Calculated properties

DFT (PBE) run on TiPtSi (Pnma, No. 62) finished: lowest optical-branch frequency at the BZ center (negative for an imaginary mode) = 73.90 cm^-1
DFT (PBEsol) run on Pb7SeTe6 (C2/m), +1.6% biaxial strain in the (001) plane, other dimensions held finished: total energy per atom referenced to zero strain = 5.295 meV per atom, average in-plane stress (tensile positive) = 1.581 GPa